With HSE, we obtain for MgSn₂ [C2/c, No. 15] (on the lattice of MgIn2) a N(E) within ~0.2 eV of EF of 0.369 states/eV per atom. Calculations on rutile-type IrO₂ (+2% uniaxial strain along [100], other dimensions held) with HSE yield a N(E) within ~0.2 eV of EF of 0.386 states/eV per atom, an E_strained − E_unstrained of 4.722 meV atom⁻¹ and a uniaxial tensile stress (negative in compression) of 7.120 GPa. Calculations on Cu₃AgIn [Cm, No. 8] (at 5 GPa) with GGA-PBEsol yield a N(E) within ~0.2 eV of EF of 0.274 states/eV per atom. With vdW-DF3-opt1, we obtain for CaAlF₆ [Fm3̄m, No. 225] (+1.5% uniaxial strain along [111]) a N(E) within ~0.2 eV of EF of 1.356 states/eV per atom, an E_strained − E_unstrained of 0.214 meV atom⁻¹ and a uniaxial tensile stress (negative in compression) of 0.281 GPa. With r²SCAN+SOC, we obtain for InGeGaTe₃ [I4mm, No. 107] (+2% biaxial strain in the (100) plane, other dimensions held) (remark: doubtful: the average over energy may be far from the value at the Fermi level itself, and can even change the other way) a N(E) within ~0.2 eV of EF of 0.353 states/eV per atom. With HSE, we obtain for MgSc₂Zr [P4mm, No. 99] a N(E) within ~0.2 eV of EF of 0.666 states/eV per atom and an average Fermi velocity of 3.281 10⁵ m/s. With TM, we obtain for TiMoCN [Pmm2] a N(E) within ~0.2 eV of EF of 0.678 states/eV per atom and an average Fermi velocity of 2.440 10⁵ m/s. With r²SCAN, we obtain for LaTi2CoIr [Cmcm] a N(E) within ~0.2 eV of EF of 0.907 states/eV per atom. With r²SCAN+SOC, we obtain for V₅Ge [Cmmm, No. 65] a N(E) within ~0.2 eV of EF of 0.822 states/eV per atom. With rev-vdW-DF2, we obtain for AuPbBi [F4̄3m, No. 216] a N(E) within ~0.2 eV of EF of 0.407 states/eV per atom and an average Fermi velocity of 8.133 10⁵ m/s. Calculations on TiCu3 [Pm-3m] with r²SCAN yield a N(E) within ~0.2 eV of EF of 1.199 states/eV per atom, an average Fermi velocity of 2.742 10⁵ m/s, a spin polarization around the Fermi energy of 41.90 %, a maximum site-projected spin moment of 0.967 Bohr magnetons, a direction-averaged ωp of 5.220 eV and a direction-averaged ρλ of 6.959 10⁻¹⁶ Ω m². Calculations on Ti2SSeTe2 [Pm] with rVV10 yield a N(E) within ~0.2 eV of EF of 0.416 states/eV per atom, a G_Hill of 19.18 GPa, a polycrystalline Young's modulus (Hill) of 48.32 GPa and a Poisson's ratio (Hill) of 0.260. With HSE, we obtain for AgIn₄ [C2/m, No. 12] a N(E) within ~0.2 eV of EF of 0.352 states/eV per atom. With GGA-PBEsol, we obtain for BaEu₄Mg [P4/mmm, No. 123] a N(E) within ~0.2 eV of EF of 1.628 states/eV per atom, a spin polarization around the Fermi energy of 44.30 %, a G_Hill of 11.40 GPa, a polycrystalline Young's modulus (Hill) of 27.69 GPa, a C11 of 29.99 GPa and a C12 of 5.66 GPa. With DFT-LDA, we obtain for Mg2PtAg [P4/mmm] (remark: doubtful) a N(E) within ~0.2 eV of EF of 0.314 states/eV per atom. Calculations on LaAuSn [P6₃mc, No. 186] (+2% biaxial strain in the (0001) plane) with r²SCAN (remark: doubtful: the average over energy may be far from the value at the Fermi level itself, and can even change the other way) yield a N(E) within ~0.2 eV of EF of 0.211 states/eV per atom.